Computed values

| crystal | symmetry | system | method | result |
|---|---|---|---|---|
| In4Ba3O9 | R32 | (02-27) facet, terminated by Ba2In2O4 (out of Ba3In4O7), with O beneath and, on the other side, terminated by BaIn2O3 (out of Ba3In4O7), with O beneath | r²SCAN | mean surface energy 0.90 J/m²; filled surface states above valence top 0.20 eV; empty surface states below conduction bottom 0.20 eV; mean tensile surface stress averaged over directions 0.9 N/m |
| CrRh2Te4 | C2/m | (100) surface, ending in 2 Te over 2 Rh and, on the other side, ending in Cr over 2 Te | r²SCAN | mean surface energy 0.55 J/m²; mean tensile surface stress averaged over directions 0.8 N/m |
| TaSr6O8 | Fm-3m | (100) facet, O-terminated, with Sr4O2 beneath and, on the other side, Sr2TaO4-terminated, with O beneath | r²SCAN | mean surface energy 0.55 J/m²; mean tensile surface stress averaged over directions 2.3 N/m |
| Au4Ti | I4/m | (101) facet, terminated by half a plane of Au, with Ti beneath and, on the other side, terminated by half a plane of Au, with Au and Au beneath | r²SCAN | mean surface energy 1.46 J/m²; mean tensile surface stress averaged over directions 2.0 N/m |
| Eu5Pb3 | I4/mcm | (110) surface, ending in 2 Eu over Pb and, on the other side, ending in Eu2Pb2 over 2 Eu | r²SCAN | mean surface energy 0.84 J/m²; mean tensile surface stress averaged over directions 0.1 N/m |
| SnIn2Mg | P4mm | (101) facet, Sn-terminated, with Mg beneath and, on the other side, In-terminated, with In and Mg beneath | r²SCAN | mean surface energy 0.44 J/m²; mean tensile surface stress averaged over directions 0.7 N/m |
| Nb4CrS8 | P63/mmc | (10-11) facet, terminated by half a plane of S, with Cr, 2 S, 2 S and 4 Nb beneath and, on the other side, terminated by half a plane of S, with 2 S and 4 Nb beneath | r²SCAN | mean surface energy 1.01 J/m²; mean tensile surface stress averaged over directions 0.9 N/m |
| Nb3Sb | Pm-3n | (100) surface, ending in Nb2Sb over Nb and, on the other side, ending in Nb over Nb2Sb | r²SCAN | mean surface energy 2.21 J/m²; mean tensile surface stress averaged over directions 2.3 N/m |